Computed values

r²SCAN run on Ba16TiOsW6O40 in P1 finished: average volume per atom = 15.4 Å^3/atom
r2SCAN+D4 run on rhombohedral As7P in No. 160 finished: average volume per atom = 21.6 Å^3/atom
r²SCAN run on triclinic Ti19O4N17 in No. 2, no spin finished: average volume per atom = 9.8 Å^3/atom
r2SCAN+rVV10 run on orthorhombic Ra2Ba2O(O2)3 in No. 51 finished: average volume per atom = 18.6 Å^3/atom
r²SCAN run on tetragonal Ni2FeGa in No. 123 finished: average volume per atom = 11.7 Å^3/atom
HSE06+D3 run on monoclinic BiInF8 in No. 15 finished: average volume per atom = 17.1 Å^3/atom
r²SCAN run on monoclinic BaLa2O4 in No. 11 finished: average volume per atom = 20.6 Å^3/atom
r2SCAN+rVV10 run on triclinic GeAs2O7 in No. 1 finished: average volume per atom = 12.7 Å^3/atom
HSE06 run on triclinic Sr7Pd8AuF48 in No. 2 finished: average volume per atom = 16.5 Å^3/atom
r²SCAN run on tetragonal ZrCrSi in No. 129 finished: average volume per atom = 16.6 Å^3/atom
HSE06 run on monoclinic TlLa11Nb4O28 in No. 6 finished: average volume per atom = 15.0 Å^3/atom
r²SCAN run on Sc6HfNb5O24 in P-1 finished: average volume per atom = 11.8 Å^3/atom